DFT results

gas-phase dissociative ionization e⁻ + AlHPh → AlH⁺ + Ph + 2 e⁻ by r²SCAN-D4//ωB97X-D3(BJ) (remark: not checked against measurements) => thermodynamic threshold energy at 0 K 10.53 eV